## Y2ZrTc in Pnma
r2SCAN results
volume: 25.4 Å³/atom